DFT results

At the HSE06 + SOC level, electrons in NaCl3 (Pnma, no. 62) shows a Seebeck coefficient at 300 K (doping 1e+18 per cm³) of -723 μV/K, a Seebeck coefficient at 300 K (doping 1e+19 per cm³) of -524 μV/K, a Seebeck coefficient at 300 K (doping 1e+20 per cm³) of -329 μV/K and a Seebeck coefficient at 300 K (doping 1e+21 per cm³) of -147 μV/K. According to HSE, holes in SmCdGa (P-62m) has a Seebeck coefficient at 300 K (doping 1e+18 per cm³) of -14 μV/K, a Seebeck coefficient at 300 K (doping 1e+19 per cm³) of -14 μV/K, a Seebeck coefficient at 300 K (doping 1e+20 per cm³) of -15 μV/K and a Seebeck coefficient at 300 K (doping 1e+21 per cm³) of 23 μV/K.